| compound | symmetry | system | functional | result |
|---|---|---|---|---|
| monoclinic HfO₂ | No. 14 | W incorporated on the Hf sublattice (WHf) | r2SCAN | distance from the W atom to its nearest neighbour, O (charge -3) 2.04 Å; displacement of the W atom from the lattice site (charge -3) 0.63 Å; distance from the W atom to its nearest neighbour, O (charge -4) 2.11 Å; displacement of the W atom from the lattice site (charge -4) 0.65 Å |
| HfSiO₄ | No. 141 | W incorporated on the Hf sublattice (WHf) | HSE06 | distance from the W atom to its nearest neighbour, O (charge +2) 1.97 Å; displacement of the W atom from the lattice site (charge +2) 0.01 Å; distance from the W atom to its nearest neighbour, O (charge +1) 2.06 Å; displacement of the W atom from the lattice site (charge +1) 0.00 Å; distance from the W atom to its nearest neighbour, O (charge 0) 2.04 Å; displacement of the W atom from the lattice site (charge 0) 0.18 Å |